## In4Al2NAs5 in Pm, on the lattice of In4Al2NP5
HISS results
calculated direct gap Eg,dir: 0.199 eV

## monoclinic LiHSe in Cc
HSE06 results
calculated direct gap Eg,dir: 3.839 eV

## monoclinic Al3BNP3 in Cm, at 6 GPa
r²SCAN results
calculated direct gap Eg,dir: 0.604 eV

## tetragonal SrAl2S4 in I422, +0.8% biaxial strain in the (110) plane
GW (G₀W₀@r2SCAN) results
calculated direct gap Eg,dir: 5.790 eV

## trigonal Ba3Se2Te in P-3m1
N12 results
calculated direct gap Eg,dir: 1.959 eV

## Ba2CaSbBr2Cl in P4/mmm
MS1 results
calculated direct gap Eg,dir: 1.375 eV

## trigonal NaKTa2S4 in P-3m1
TASK results
calculated direct gap Eg,dir: 1.704 eV

## trigonal LaPbSbO6 in P312, at 20 GPa
HSE06 results
calculated direct gap Eg,dir: 4.314 eV

## orthorhombic Zn4SSe2Te in Pmm2, +3.6% shear strain between [100] and [010]
DD-PBE0 results
calculated direct gap Eg,dir: 1.989 eV

## orthorhombic N3Cl in Cmc21, at 8 GPa
rVV10 results
calculated direct gap Eg,dir: 1.518 eV

## monoclinic AuGeTaO5 in C2/c
PBEsol results
calculated direct gap Eg,dir: 1.802 eV

## tetragonal MgCdSi2P4 in I-4, -1.2% biaxial strain in the (001) plane
PBEsol results
calculated direct gap Eg,dir: 1.445 eV

## monoclinic ordered Ga0.5Al0.5As in P2/m, on the lattice of GaAlP2
M06-2X results
calculated direct gap Eg,dir: 2.747 eV

## triclinic Mg4Si3GeN8 in P1, +2.4% uniaxial strain along [010]
PBE0 results
calculated direct gap Eg,dir: 6.087 eV

## Ca2MgH6 in P-3m1
PBEsol results
calculated direct gap Eg,dir: 2.405 eV

## tetragonal ScAl5N6 in P-4m2, +1.6% biaxial strain in the (110) plane, other dimensions held
HSE06 results
calculated direct gap Eg,dir: 3.918 eV